First-principles data

Crystal & Space group & System & Functional & Remark & Relative energy vs. the C222 ordering with 100% heteroatomic pairs [meV atom⁻¹] \\
\hline
Rb$_2$Li$_2$ZrS$_4$ & C222 & C222 configuration, 50% heteroatomic pairs & optB88-vdW & doubtful: it includes the strain energy of another functional's geometry & -7.169 \\
K$_2$Au$_2$ZrTe$_4$ & C2 & - & DFT-HSE06 & doubtful: it includes the strain energy of another functional's geometry & 123.4 \\
Cs$_2$Ag$_2$ZrSe$_4$ & C2 & - & LC-ωPBE & doubtful: it includes the strain energy of another functional's geometry & 138.7 \\
Cs$_2$Cu$_2$HfSe$_4$ & P2 & C222 configuration, 50% heteroatomic pairs & MACE-MPA-0+D3(BJ) (machine-learned potential) & - & 49.22 \\
K$_2$Ag$_2$TiS$_4$ & C2 & - & OFR2 & doubtful: it includes the strain energy of another functional's geometry & 113.0 \\